First-principles data

Q: What does DFT-LDA give for the SnS-type monolayer Ge2STe with Ge and S in the upper half and Ge and Te in the lower half (polar displacement along the cell diagonal, own relaxed lattice) (remark: not checked against measurements; the gap closes away from the polar form, so it's sensitive to the k-mesh)?
A: The total-energy difference E − E(polar) is 24.72 meV per 4-atom cell.

Task: estimate the DFT-LDA result for a two-dimensional GeS monolayer with the SnS-type lattice (at -2% biaxial strain, in a form that is relaxed from a start with the two planes slid opposite ways, and the metals close together between the chalcogens, on the polar form's lattice) (remark: not checked against measurements; the gap closes, so it's sensitive to the k-mesh).
Answer: total-energy difference E − E(polar) 130.09 meV per 4-atom cell

Q: What does GGA-PBEsol give for 1L SnGeSSe (SnS-type, top Ge/S, bottom Sn/Se) (without the polar distortion, at its own equilibrium lattice) (remark: not checked against measurements)?
A: The total-energy difference E − E(polar) is 120.52 meV per 4-atom cell.

Q: What does GGA-PBEsol give for 2D PbSnSe2 (SnS prototype), top Sn+Se, bottom Pb+Se (polar displacement along the cell diagonal, own relaxed lattice) (remark: not checked against measurements)?
A: The total-energy difference E − E(polar) is 0.06 meV per 4-atom cell.